Simulation summary

When a CoCuNi(100) slab in No. 44 (6.1 Å thick film) is calculated with GGA-PBEsol, the surface energy is 2.49 J/m2.
When a CoCu$_{3}$(001) slab in No. 63 (3.5 Å thick film) is calculated with GGA-PBEsol, the surface energy is 2.10 J/m2.
We ran DFT-LDA on a delafossite CoO$_{2}$Pd(11$\bar{2}$0) slab (8.4 Å thick film) and found that its surface energy is 2.03 J/m2.
When an indium(III) oxide(100) slab in No. 12 (19.3 Å thick film) is calculated with GGA-PBE, the surface energy is 0.50 J/m2.
When a platinum ditelluride(11$\bar{2}$0) slab in No. 164 (8.1 Å thick film) is calculated with GGA-PBE, the surface energy is 0.68 J/m2.
In the lab, Pd (fcc, Fm-3m) shows a mean surface energy of 2.1 J/m². We ran WC on the (111) surface of Pd in Fm-3m (13.4 Å film) (remark: doubtful: it includes the strain energy of another functional's geometry) and found that its surface energy is 1.72 J/m2.
We ran GGA-PBEsol on the (110) surface of NiRhCuAl in Pmm2 (4.3 Å film) and found that its surface energy is 1.69 J/m2.
We ran GGA-PBEsol on a hafnia(001) slab in No. 61 (5.1 Å thick film) (remark: doubtful: it includes the strain energy of another functional's geometry) and found that its surface energy is 1.71 J/m2.
When an AsGa$_{4}$P$_{2}$Sb(010) slab in No. 8 (8.0 Å thick film) is calculated with PET-OMat-S (machine-learned potential), the surface energy is 0.53 J/m2.
We ran GGA-PBE on a Mo$_{2}$Nb(100) slab in No. 69 (6.4 Å thick film) (remark: doubtful: the cells may differ in a second way, such as a distortion that only some of them made, so their differences needn't come from the stated change) and found that its surface energy is 3.18 J/m2.
We ran MS2 on a GeO$_{4}$Si(100) slab in No. 4 (4.3 Å thick film) (remark: doubtful: it includes the strain energy of another functional's geometry) and found that its surface energy is 0.46 J/m2.
When a Co$_{4}$Fe(001) slab in No. 71 (18.9 Å thick film) is calculated with MEAM (force field), the surface energy is 2.06 J/m2.